Calculated properties

* SrMgZnGe2 [I-4m2], (100) surface, 6.6 Å film: SG4 computed band-gap energy 0.0 eV
* Mo3VTa2 [R-3m]: OFR2 (remark: doubtful: it includes the strain energy of another functional's geometry) enthalpy of formation -0.1 eV atom⁻¹
* Sc6Se5S [C2/m], (010) face, slab thickness = 11.4 Å: r2SCAN meta-GGA mean nearest-neighbor separation 2.562 Å, z_max − z_min of the slab's atomic positions 9.839 Å, separation of the closest pair of atoms 2.422 Å
* Ga2Ru2YB [P4/mmm], Ir atom occupying a Ru lattice site (Ir_Ru), 1/8 substitution: DFT (PBEsol) substitutional energy -0.3 eV
* orthorhombic VGdO3, (001) face, slab thickness = 5.3 Å: DFT (PBEsol) (remark: not the ground state) net magnetization 1.8 μB per atom
* FeAlV6N2 [Amm2]: AM05 (remark: doubtful: it includes the strain energy of another functional's geometry) formation energy referenced to the Cmcm phases of V3FeN and V3AlN 10.23 meV per atom
* NiSb2 [Pa-3], neutral interstitial B (B_i), Ni-rich environment, 24 atoms per supercell: HSE06 hybrid DFT (remark: doubtful: it includes the strain energy of another functional's geometry) E_form 1.9 eV
* Chevrel-phase Mo6YS8, neutral Y antisite on the Mo site (Y_Mo), supercell size: 30 atoms: GFN1-xTB (tight binding) (remark: doubtful: the average over energy may be far from the value at the Fermi level itself, and can even change the other way) mean density of states in a window of roughly ±0.4 eV centred on E_F 0.385 states/eV per atom
* zircon-type VGdO4, Zr atom occupying a vanadium lattice site (Zr_V), with 25% zirconium: PBEsol+SOC (remark: doubtful) net spin magnetic moment per cell 26.82 μ_B, maximum spin magnetic moment on a single atom 6.743 μ_B, largest absolute orbital contribution to an atom's magnetic moment 0.020 μ_B
* Ga5Cu6Hf3 [C2/m], neutral Ga vacancy (V_Ga) (8-fold site), supercell size: 28 atoms: HSE06 hybrid DFT mean density of states in a window of roughly ±0.4 eV centred on E_F 0.319 states/eV per atom
* Fe2Pr2O3Se2 [I4/mmm]: HSE06 hybrid DFT net magnetization 1.3 μB per atom
* ScRhPtSn [I-4m2], (100) surface, 8.4 Å film: DFT-LDA work function 4.3 eV
* Rb2ZrBr6 [Fm-3m], (111) surface, 18.4 Å film: GW (G0W0 from r2SCAN) computed minimum direct band gap 5.558 eV
* Ga2InPAs2 [P3m1], neutral native Ga interstitial (Ga_i), pure-element reservoirs, 36-atom supercell: r2SCAN meta-GGA (remark: doubtful) E_form 2.7 eV
* SnZnAg2S2Te2 [Fmm2], neutral interstitial Ne (Ne_i), pure-element reservoirs, 32-atom supercell: HSE06 hybrid DFT (remark: doubtful: it includes the strain energy of another functional's geometry) E_form 1.0 eV
* RuCu3Zn4 [P4/mmm], neutral Ru-on-Cu antisite (site 3 of 3), 32-atom cell, from the pure elements: AM05 (remark: doubtful: it includes the strain energy of another functional's geometry) E_form 0.7 eV
* Ga3N2P [Imm2], Si atom occupying a P lattice site (Si_P), 1/5 substitution: DFT (PBEsol) substitutional energy 1.8 eV
* ordered Ta0.375Nb0.625 [P4/mmm], neutral Nb vacancy (V_Nb) (site 2 of 3), supercell size: 32 atoms: r2SCAN meta-GGA mean outward NN displacement Δr around the defect -0.029 Å, maximum atomic displacement in the host lattice 0.051 Å
* SnPtS [Pca2_1], neutral interstitial Xe (Xe_i), pure-element reservoirs, 24-atom supercell: HSE06 hybrid DFT (remark: doubtful: it includes the strain energy of another functional's geometry) E_form 10.0 eV
* Rb4Hg2O [C2/m]: r2SCAN meta-GGA separation of the closest pair of atoms 2.697 Å
* In3Ca2 [Fdd2], (100) face, slab thickness = 5.4 Å: r2SCAN meta-GGA computed band-gap energy 0.0 eV
* rock-salt GaTe [Fm-3m], Br atom occupying a Te lattice site (Br_Te), 1/27 substitution: DFT-LDA (remark: doubtful) mean density of states in a window of roughly ±0.4 eV centred on E_F 0.471 states/eV per atom
* InPd2Ti [P6_3/mmc], (10-10) face, slab thickness = 11.4 Å: optPBE-vdW mean density of states in a window of roughly ±0.2 eV centred on E_F 0.776 states/eV per atom
* CaRhPtGa2 [P4/nmm]: DFT (PBEsol) elastic stiffness c44 27.38 GPa, VRH Poisson's ratio 0.386, v_L (polycrystal) 4.245 km s⁻¹, S-wave velocity of the polycrystalline material 1.828 km s⁻¹, Θ_D (elastic) 233.3 K
* HfSi2O6 [C2/c]: SevenNet-0 (machine-learned potential) bulk modulus B_0 96 GPa
* AlBAs2 [P-4m2], P atom occupying an As lattice site (P_As) (next to 2 Al and 2 B), 1/16 substitution: r2SCAN meta-GGA lattice parameter a 3.653 Å, c lattice constant 10.73 Å, mean dopant–neighbour distance over the 4 closest atoms 2.210 Å, relative change in volume per atom -0.810 %
* ordered Sc0.625In0.375N [Pmmm], neutral Sc vacancy (V_Sc) (site 2 of 2), pure-element reservoirs, 32-atom supercell: HSE06 hybrid DFT (remark: doubtful: it includes the strain energy of another functional's geometry) E_form 10.8 eV
* Ge11Si [Pm]: r2SCAN meta-GGA lattice parameter a 6.915 Å, unit cell dimension b 3.995 Å, c lattice constant 9.792 Å
* CuPdSrGe2 [I-4m2], In atom occupying a Ge lattice site (In_Ge), 1/10 substitution: DFT-LDA mean density of states in a window of roughly ±0.4 eV centred on E_F 0.438 states/eV per atom
* CuFeO3 [R-3], (0001) face, slab thickness = 9.1 Å: r2SCAN meta-GGA (remark: not the ground state) net magnetization 0.6 μB per atom
* Os2Ba6N6O [R-3]: SevenNet-0 (machine-learned potential) V/N 23 Å³ per atom
* Cu11Ga3 [Pm]: r2SCAN meta-GGA mean density of states in a window of roughly ±0.4 eV centred on E_F 0.285 states/eV per atom